Computed values

With r2SCAN+U shifted to the HSE06 gap, we obtain for KMn4P3O12 [Pnma, no. 62] an onset of direct absorption at 1 per μm of 5.57 eV, a calculated onset above band gap of 1.15 eV, an onset of direct absorption at 10 per μm of 6.95 eV, a direct absorption at 589 nm of 0.00 per μm and an efficiency of an ideal solar cell 0.5 μm thick by direct absorption of 0.0 %.
With r2SCAN shifted to the HSE06 gap, we obtain for K2NaThF8 [Pmmm] an onset of direct absorption at 1 per μm of 4.90 eV, a calculated onset above band gap of 0.96 eV, an onset of direct absorption at 10 per μm of 5.38 eV, a direct absorption at 589 nm of 0.00 per μm and an efficiency of an ideal solar cell 0.5 μm thick by direct absorption of 0.0 %.
With r2SCAN+U shifted to the HSE06 gap, we obtain for Mo2MnRbO8 [C2/m, no. 12] an onset of direct absorption at 1 per μm of 4.18 eV, a calculated onset above band gap of 0.82 eV, an onset of direct absorption at 10 per μm of 4.46 eV, a direct absorption at 589 nm of 0.00 per μm and an efficiency of an ideal solar cell 0.5 μm thick by direct absorption of 0.2 %.
With r2SCAN+rVV10 shifted to the HSE06 gap, we obtain for C4H10N2S [P21/c] an onset of direct absorption at 1 per μm of 5.12 eV, a calculated onset above band gap of 0.08 eV, an onset of direct absorption at 10 per μm of 5.30 eV, a direct absorption at 589 nm of 0.00 per μm and an efficiency of an ideal solar cell 0.5 μm thick by direct absorption of 0.0 %.
With r2SCAN shifted to the HSE06 gap, we obtain for Tb2OSeF2 [P63/m, no. 176] (remark: 4f levels left out) an onset of direct absorption at 1 per μm of 4.11 eV, a calculated onset above band gap of 0.28 eV, an onset of direct absorption at 10 per μm of 4.31 eV, a direct absorption at 589 nm of 0.00 per μm and an efficiency of an ideal solar cell 0.5 μm thick by direct absorption of 0.0 %.
With r2SCAN+U shifted to the HSE06 gap, we obtain for TiMnBi2O6 [R3, no. 146] an onset of direct absorption at 1 per μm of 3.38 eV, a calculated onset above band gap of 0.19 eV, an onset of direct absorption at 10 per μm of 3.56 eV, a direct absorption at 589 nm of 0.00 per μm and an efficiency of an ideal solar cell 0.5 μm thick by direct absorption of 1.7 %.
Calculations on CaCrO(AsO4) [C2/c] with r2SCAN+U shifted to the HSE06 gap yield an onset of direct absorption at 1 per μm of 3.69 eV, a calculated onset above band gap of 0.26 eV, an onset of direct absorption at 10 per μm of 5.21 eV, a direct absorption at 589 nm of 0.00 per μm and an efficiency of an ideal solar cell 0.5 μm thick by direct absorption of 0.5 %.
Calculations on In2LaRbBr6 [R3, no. 146] with r2SCAN+rVV10 shifted to the HSE06 gap yield an onset of direct absorption at 1 per μm of 4.12 eV, a calculated onset above band gap of 0.23 eV, an onset of direct absorption at 10 per μm of 4.31 eV, a direct absorption at 589 nm of 0.00 per μm and an efficiency of an ideal solar cell 0.5 μm thick by direct absorption of 0.0 %.
Calculations on C15H9I2N [P-1, no. 2] with r2SCAN+rVV10 shifted to the HSE06 gap yield an onset of direct absorption at 1 per μm of 3.65 eV, a calculated onset above band gap of 0.12 eV, an onset of direct absorption at 10 per μm of 3.88 eV, a direct absorption at 589 nm of 0.00 per μm and an efficiency of an ideal solar cell 0.5 μm thick by direct absorption of 0.7 %.
With r2SCAN shifted to the HSE06 gap, we obtain for MgZnGe2O6 [C2/c] an onset of direct absorption at 1 per μm of 4.64 eV, a calculated onset above band gap of 0.25 eV, an onset of direct absorption at 10 per μm of 5.57 eV, a direct absorption at 589 nm of 0.00 per μm and an efficiency of an ideal solar cell 0.5 μm thick by direct absorption of 0.0 %.
Calculations on C4H10Bi [P21/c] with r2SCAN+rVV10 shifted to the HSE06 gap yield an onset of direct absorption at 1 per μm of 3.20 eV, a calculated onset above band gap of 0.00 eV, an onset of direct absorption at 10 per μm of 3.52 eV, a direct absorption at 589 nm of 0.00 per μm and an efficiency of an ideal solar cell 0.5 μm thick by direct absorption of 2.8 %.
Calculations on CuSb3(PO4)6 [R3] with r2SCAN shifted to the HSE06 gap yield an onset of direct absorption at 1 per μm of 3.00 eV, a calculated onset above band gap of 0.03 eV, an onset of direct absorption at 10 per μm of 3.04 eV, a direct absorption at 589 nm of 0.00 per μm and an efficiency of an ideal solar cell 0.5 μm thick by direct absorption of 4.5 %.